Computed values

Within r²SCAN + SOC, Cs2BaThS4 (space group P2/m) is found to have a r²SCAN energy gap with spin-orbit interaction of 2.49 eV.
C26H32N2 (space group P-1) was studied in r²SCAN+rVV10 shifted to the HSE06 gap, where its long-wavelength index of refraction equals 1.82, its ε_∞ equals 3.30, its n(589 nm) equals 1.92, its long-wavelength refractive-index anisotropy equals 0.406, its optical birefringence at 589 nm equals 0.513 and its direct optical absorption onset E_onset at 1 μm⁻¹ equals 2.69 eV.
Within r²SCAN+rVV10, Li2HPO3·H2O (space group P21/c) is found to have a H–O nearest-neighbor distance of 0.97 angstrom, a H–P nearest-neighbor distance of 1.40 angstrom, a P–O nearest-neighbor distance of 1.52 angstrom and a Li–O nearest-neighbor distance of 1.87 angstrom.
Sr6AmO8 (space group Fm-3m) was studied in r2SCAN, where its cell volume per atom equals 18.0 Å³ per atom.